Simulation summary

| Crystal | Symmetry | Case | Theory | Remark | Result |
|---|---|---|---|---|---|
| one Ga atom on free-standing monolayer 1T-TiS2 with one S vacancy in the upper face | - | - | r²SCAN+rVV10 | this method missed its lab check | binding energy at the global-minimum site with respect to the free atom, positive if bound 2.99 eV; transition-state energy for penetration relative to the free atom -0.82 eV; adsorption energy at the most stable site relative to bulk Ga, negative if more stable than the bulk 0.04 eV; formation energy of the pass-through transition state, referenced to bulk Ga 2.21 eV; most favourable site energy, adatom on the perfect sheet taken as zero 0.00 eV; transition-state energy for passing through the sheet, relative to an adatom on the pristine sheet 2.17 eV |
| Cu | Fm-3m | Si-N pair (Si on Cu's site and interstitial N), 108-site supercell, 4.04 Å apart, sharing 1 host neighbour, N beside 6 Cu | RPBE on rescaled r²SCAN geometries | not checked against measurements; may not be converged with the k-mesh | binding energy E_b (positive values indicate an attractive interaction) 0.010 eV |
| one Co adatom on freestanding perfect h-BN monolayer with the in-plane lattice expanded by 4% biaxially | - | - | RPBE on r²SCAN+rVV10 geometries | the same calculation in r2SCAN+rVV10 missed its lab check | binding energy at the global-minimum site with respect to the free atom, positive if bound 0.17 eV; transition-state energy for penetration relative to the free atom 3.70 eV |
| one Cs atom on free-standing monolayer h-BN with a single B vacancy | - | - | RPBE on r²SCAN+rVV10 geometries | the same calculation in r2SCAN+rVV10 missed its lab check | binding energy at the global-minimum site with respect to the free atom, positive if bound 3.74 eV; transition-state energy for penetration relative to the free atom 3.55 eV; most favourable site energy, adatom on the perfect sheet taken as zero -3.83 eV; transition-state energy for passing through the sheet, relative to an adatom on the pristine sheet 3.45 eV |
| one Ir atom on free-standing pristine monolayer 1H-WSe2, at 4% biaxial tension | - | - | r²SCAN+rVV10 | this method missed its lab check | binding energy at the global-minimum site with respect to the free atom, positive if bound 4.74 eV; transition-state energy for penetration relative to the free atom -2.84 eV; adsorption energy at the most stable site relative to bulk Ir, negative if more stable than the bulk 2.84 eV; formation energy of the pass-through transition state, referenced to bulk Ir 4.74 eV |
| Al | Fm-3m, no. 225 | interstitial O paired with Ti substituting for Al, 108 atoms in the defect-free supercell | r²SCAN | not checked against measurements; the interaction reaches far, so further shells and periodic images may matter | E_bind for the most energetically favourable geometry found (positive if bound) 0.096 eV |
| V on free-standing 1L h-BN with an H-passivated single-ring hexavacancy, one H on each of its 6 edge atoms | - | - | HSE06+rVV10 on r²SCAN+rVV10 geometries | the same calculation in r2SCAN+rVV10 missed its lab check | binding energy at the global-minimum site with respect to the free atom, positive if bound 0.52 eV; transition-state energy for penetration relative to the free atom 0.08 eV; most favourable site energy, adatom on the perfect sheet taken as zero 0.03 eV; transition-state energy for passing through the sheet, relative to an adatom on the pristine sheet 0.63 eV |
| single W atom on suspended h-BN monolayer with a tetravacancy centred on one N whose 6 edge atoms are each terminated by one H | - | - | r²SCAN+rVV10 | this method missed its lab check | binding energy at the global-minimum site with respect to the free atom, positive if bound 0.41 eV; transition-state energy for penetration relative to the free atom 0.81 eV; adsorption energy at the most stable site relative to bulk W, negative if more stable than the bulk 7.94 eV; formation energy of the pass-through transition state, referenced to bulk W 9.17 eV; most favourable site energy, adatom on the perfect sheet taken as zero -0.07 eV; transition-state energy for passing through the sheet, relative to an adatom on the pristine sheet 1.16 eV |
| one Au atom on free-standing monolayer 1H-MoSe2 with one Se vacancy in the upper face | - | - | rev-vdW-DF2 on r²SCAN+rVV10 geometries | the same calculation in r2SCAN+rVV10 missed its lab check | binding energy at the global-minimum site with respect to the free atom, positive if bound 3.07 eV; transition-state energy for penetration relative to the free atom 2.06 eV; most favourable site energy, adatom on the perfect sheet taken as zero -2.13 eV; transition-state energy for passing through the sheet, relative to an adatom on the pristine sheet 3.00 eV |
| one Pb atom on a free-standing 1H-MoS2 sheet missing one complete MoS_6 trigonal prism | - | - | rev-vdW-DF2 on r²SCAN+rVV10 geometries | the same calculation in r2SCAN+rVV10 missed its lab check; the empty opening is metastable | binding energy at the global-minimum site with respect to the free atom, positive if bound 6.88 eV; most favourable site energy, adatom on the perfect sheet taken as zero -5.72 eV |
| one Ag atom on free-standing graphene with a V_1 defect (single C vacancy) | - | - | rev-vdW-DF2 on r²SCAN+rVV10 geometries | the same calculation in r2SCAN+rVV10 missed its lab check | binding energy at the global-minimum site with respect to the free atom, positive if bound 1.83 eV; transition-state energy for penetration relative to the free atom 1.03 eV; most favourable site energy, adatom on the perfect sheet taken as zero -1.66 eV; transition-state energy for passing through the sheet, relative to an adatom on the pristine sheet 1.20 eV |
| CuAl2 | I4/mcm | C-N pair (interstitial C and interstitial N), θ phase structure, 96-site supercell, 4.95 Å apart, sharing no host neighbours, C beside 4 Al, N beside 4 Al | PBEsol on rescaled r²SCAN geometries | not checked against measurements; may not be converged with the k-mesh | binding energy E_b (positive values indicate an attractive interaction) 0.004 eV |